HSE12 run on monoclinic In6S2Se3 [C2/m], neutral interstitial sulfur, 33-atom supercell finished: density of states within about 0.4 eV of the Fermi level = 0.200 states/eV per atom